First-principles data

rhombohedral Sn4S7Se [#160], -0.75% [1-100] uniaxial strain; PBE0@PBE; calculated lowest direct band-gap energy E_dir 2.454 eV
monoclinic W3MoS2Se6 [#6]; r²SCAN; calculated lowest direct band-gap energy E_dir 1.294 eV
orthorhombic Mg2CdWO6 [#44]; LAK; calculated lowest direct band-gap energy E_dir 2.095 eV
AuCu2I3 [P3m1]; r2SCANh; calculated lowest direct band-gap energy E_dir 1.643 eV
rhombohedral Sc2Se2Te [#166]; r2SCAN+rVV10; calculated lowest direct band-gap energy E_dir 1.731 eV
monoclinic As3SbSeTe5 [#8]; HSE06@PBE (remark: doubtful: the step to a band edge, which was taken from another method's bands, may not hold here); calculated lowest direct band-gap energy E_dir 0.541 eV
zinc-blende SiGe; HSE06; calculated lowest direct band-gap energy E_dir 2.798 eV
In2PSb [P-4m2]; PBE0; calculated lowest direct band-gap energy E_dir 0.845 eV